compound  symmetry  case  method  remark  result
a-SiBCN (8 at.% H, Si$_{28}$B$_{24}$N$_{54}$C$_{8}$H$_{10}$ supercell)  -  reaction Si-C + H2O → Si-OH + H-C of one molecule with one Si-C bond, lowest found in a search over such bonds  rev-vdW-DF2 on r2SCAN+rVV10 geometries  barely checked against measurements; the glass is a bond-switching model; this glass's gap and easiest reactions may be those of defects; probably about 0.2 eV too low, to judge by coupled cluster on molecules; the molecule may have easier ways to react; a higher saddle may lie on the way  transition-state energy (relative to the free gas and the empty glass) -0.12 eV
α-quartz SiO$_{2}$  P3$_{2}$21  (B$_\text{Si}$–H$_\text{i}$) defect complex, charge 0, C1 symmetry, local vibrational mode: the 2nd highest of 7  PBEsol at r2SCAN's lattice  its lab check passed, but had no case like this  harmonic wavenumber 1333 cm-1
single Bi atom on freestanding graphene containing a V6 pore (one missing hexagon)  -  -  HSE06+rVV10 on r2SCAN+rVV10 geometries  the same calculation in r2SCAN+rVV10 missed its lab check; the top is a crossing of two electronic states  energy relative to the free atom (at the transition state for passing through) -5.51 eV; energy relative to an adatom on the pristine sheet (at the transition state for passing through) -5.31 eV
C  Fd-3m  (B$_\text{C}$–H$_\text{i}$) defect complex, in its lowest form at each charge  hybrid DFT (HSE06)  the pair may not be bound; a charge isn't stable at this strain  transition level above the valence band top at +2% biaxial strain in the (001) plane in the most favourable orientation (-1/-2) 4.725 eV
polar orthorhombic (Pca21) ZrO2 with Ge on 6.25% of the cation sites, with the dopants filling adjacent cation planes in turn, normal to the polar phase's b axis  -  stress-free, Zr30Ge2O64 cell, uniform polarization reversal through the tetragonal structure  DFT (r2SCAN)  the same calculation in r2SCAN+rVV10 missed its lab check; real films switch at far lower fields  intrinsic coercive field from the path's steepest slope (forward) 9.1 MV/cm; intrinsic coercive field from the path's steepest slope (backward) 8.9 MV/cm
one adsorbed Ag atom on an Ta(110) substrate  -  -  transition-state theory on RPBE with r2SCAN+rVV10's prefactor  the same calculation in r2SCAN+rVV10 missed its lab check on barriers  rate per path of hopping in the easiest direction (25 °C) 1.1e+08 s⁻¹; rate per path of hopping in the easiest direction (100 °C) 6.7e+08 s⁻¹; rate per path of hopping in the easiest direction (250 °C) 5.5e+09 s⁻¹; rate per path of hopping in the easiest direction (400 °C) 1.7e+10 s⁻¹
clean β2(2×4)-reconstructed GaAs(001)  -  reaction Al(CH3)3(g) → Al(CH3)2* + CH3* (dissociative adsorption) at the two atoms of one dimer (bare As and bare As), the dimer is a top one, 2.55 nm² cell  RPBE//r2SCAN+rVV10  r2SCAN+rVV10 missed its lab check on barriers; a higher saddle may lie on the way  activation barrier (from the adsorbed state) 1.60 eV; transition-state energy (relative to the separated reactants) 1.54 eV; reverse barrier 1.79 eV
amorphous In-Ga-Zn oxide (In:Ga:Zn = 5:1:3)  -  O vacancy (charge +1)  DFT (r2SCAN)  not checked against measurements; a learned potential made the glass; such forms are almost never the stable ones; most sites may ionize in a larger cell; some sites aren't minima in HSE06; some sites ionize in HSE06  standard deviation of the whole ESR pattern from In, Ga and H hyperfine splittings (mean over 15 sites) 167.8 mT; standard deviation of the whole ESR pattern from In, Ga and H hyperfine splittings (lowest of 15 sites) 24.3 mT; standard deviation of the whole ESR pattern from In, Ga and H hyperfine splittings (highest of 15 sites) 412.1 mT; scatter (1σ) of the standard deviation of the whole ESR pattern from In, Ga and H hyperfine splittings (over 15 sites) 126.9 mT